crystal  case  theory  remark  result
wurtzite AlN with B on 12.5% of the cation sites  stress-free, one quasi-random Al42B6N48 cell, uniform polarization reversal through the layered hexagonal structure  r2SCAN meta-GGA  the same calculation in r2SCAN+rVV10 missed its lab check; real films switch at far lower fields  forward intrinsic coercive field (maximum-slope estimate from the switching path) 33.5 MV/cm; intrinsic E_c from the steepest slope of the path (backward) 33.5 MV/cm
a-SiO₂ with a surface OH coverage of 4.1 per nm²  reaction O-[C3H9Si]* + Hf(MeCp)2Me(OMe) → O-Hf(MeCp)2(OMe)* + [C3H9Si]Me (Hf(MeCp)2Me(OMe) = methoxo(methyl)bis(methylcyclopentadienyl)hafnium) at a full inhibitor layer of (dimethylamino)trimethylsilane (bound by SiMe3(NMe2) + H* → SiC3H9* + C2H7N; 2.8 per nm²), less one molecule per cell,, 1.45 nm² cell  rev-vdW-DF2//r2SCAN+rVV10  not checked against measurements; one patch of a glass that a learned potential made; the separated products may be too high; the slab has a lower form  energy of the separated products relative to the separated reactants -0.27 eV
amorphous In-Ga-Zn-O (In:Ga:Zn = 5:1:3)  O atom (bonded to 3 In and 1 Zn; 2.80 Å from the defect) at interstitial H (charge -1; as a hydroxyl; nearest metals In at 2.5 Å, In at 2.6 Å, In at 2.6 Å, In at 2.7 Å and Zn at 3.4 Å)  HSE06 on r2SCAN geometries  such values missed their lab check; a learned potential made the glass; it may ionize in a larger cell; metals trap two of the electrons, and in HSE06 such forms are almost never as stable as charge +1; includes a lasting rearrangement of the glass  C_Q (e²qQ/h) of ¹⁷O -2.54 MHz
germanium (space group Fd-3m) with a substitutional indium concentration of 1.4×10²¹ atoms/cm³ (3.12 at.%)  periodic array of neutral dopants, at the undoped r2SCAN lattice, no spin-orbit coupling, conduction band edge taken at L  TASK on r2SCAN geometries  not checked against measurements  Fermi level position below the VBM in a rigid-band model of the undoped host with the same number of holes 0.543 eV; Fermi-level DOS of the undoped crystal in the rigid-band approximation (RBA) at the same hole density p 4.4e+21 per eV per cm³